Calculated properties

Formula, Case, Method, Remark, Result
gas-phase reaction InCl2(NHEt) → InHCl2 + HN=CHMe, -, ωB97M(2)//PBE0-D3(BJ), not checked against measurements, reaction enthalpy at 298 K 93.2 kJ/mol
the gas-phase reaction In(nPr)3 → InH(nPr)2 + propene, -, r2SCAN-D4//PBE0-D3(BJ), not checked against measurements, reaction enthalpy at 298 K 92.7 kJ/mol
gas-phase reaction Rh(EtCp)(chd) → Rh(chd) + EtCp, "chd: 1,3-cyclohexadiene", ωB97M-V//PBE0-D3(BJ), "not checked against measurements; unsure, as CCSD(T) disagrees; a structure keeps a stray imaginary mode", reaction enthalpy at 298 K 431.4 kJ/mol
gas-phase reaction Hf(CH3O)(MeCp)2(CH3) → Hf(HCHO)(MeCp)2 + CH4, -, optB88-vdW//PBE0-D3(BJ), not checked against measurements, reaction enthalpy at 298 K 98.8 kJ/mol
gas-phase reaction Hf(N(CH3)2)4 → HfH(N(CH3)2)3 + CH3NCH2, -, rev-vdW-DF2//PBE0-D3(BJ), not checked against measurements, reaction enthalpy at 298 K 180.2 kJ/mol
gas-phase protolysis RuCp2 + HCOOH → Ru(HCOO)Cp + CpH, -, ωB97M-V//ωB97X-D3(BJ), this method missed its lab check on transition metals' reaction enthalpies, reaction enthalpy at 298 K 195.1 kJ/mol; Gibbs energy of reaction at 100 °C and 1 bar 176.4 kJ/mol; Gibbs energy of reaction at 200 °C and 1 bar 171.8 kJ/mol; Gibbs energy of reaction at 300 °C and 1 bar 167.3 kJ/mol; Gibbs energy of reaction at 400 °C and 1 bar 163.0 kJ/mol
gas-phase reaction SiBrI3 → SiI3 + Br, -, CCSD(T)//PBE0-D3(BJ), not checked against measurements, reaction enthalpy at 298 K 345.9 kJ/mol
gas-phase reaction Ti(NMe2)3(NEt2) → Ti(NHEt)(NMe2)3 + C2H4, -, PBE0-D3(BJ), not checked against measurements, reaction enthalpy at 298 K 92.7 kJ/mol; reaction entropy at 298 K and 1 bar 168 J/(mol K)
gas-phase reaction Al(CH3CH(CH3)O)(CH3)2 + cyclo[NHSiH2NHSiH2] → Al(NHSiH2NHSiH2OCH(CH3)2)(CH3)2, second reactant: a molecular model of a silazane ring of two Si; surface modeled: silicon nitride, r2SCAN-D4//ωB97X-D3(BJ), "not checked against measurements; the new group bends back onto the metal, which a surface may not allow; a structure keeps a stray imaginary mode; the bond is only partly broken in the product", reaction enthalpy at 298 K -173.2 kJ/mol
MoO2I2 + N2H4 → MoO2(NH2NH)I + HI (gas-phase protonolysis), -, PW6B95-D3(BJ)//ωB97X-D3(BJ), the same calculation in ωB97M-V missed its lab check on transition metals' reaction enthalpies, reaction enthalpy at 298 K 19.1 kJ/mol
the gas-phase reaction SiH3Cl + HF → SiH2FCl + H2, -, r2SCAN-D4//PBE0-D3(BJ), -, reaction enthalpy at 298 K -131.5 kJ/mol
gas-phase protolytic ligand exchange between TiI4 and CH3CH(CH3)OH forming Ti(CH3CH(CH3)O)I3 and HI, -, PBE0-D3(BJ)//ωB97X-D3(BJ), the same calculation in ωB97M-V missed its lab check on transition metals' reaction enthalpies, reaction enthalpy at 298 K -30.8 kJ/mol
the gas-phase reaction Al(EtCp)(CH3)2 → Al(CH3)3 + cyclo[C(CH2)CHCHCHCH], -, ωB97M-V//PBE0-D3(BJ), not checked against measurements, reaction enthalpy at 298 K 158.0 kJ/mol
gas-phase reaction Al(Me-amd)I2 → Al(CH3)I2 + CH3NCNCH3, "Me-amd: N,N'-dimethylacetamidinate", r2SCAN-D4//PBE0-D3(BJ), not checked against measurements, reaction enthalpy at 298 K 273.6 kJ/mol
gas-phase reaction Sn(OEt)4 + H2S → Sn(OEt)3(SH) + EtOH, -, ωB97M(2)//PBE0-D3(BJ), not checked against measurements, reaction enthalpy at 298 K -31.7 kJ/mol
gas-phase reaction BH2Br → BHBr + H, -, r2SCAN+rVV10//PBE0-D3(BJ), not checked against measurements, reaction enthalpy at 298 K 413.8 kJ/mol